Calculated properties

Calculations on a HfSi contact on BAs(001) with r2SCAN with HSE06 band edges (remark: this method failed a lab check: a barrier's change between two contacts on one III–V crystal; this method failed a lab check: a barrier's change between two nitrides or other such compounds on Si or Ge) yield a ΦBn of 1.18 eV and a ΦBp of 0.586 eV.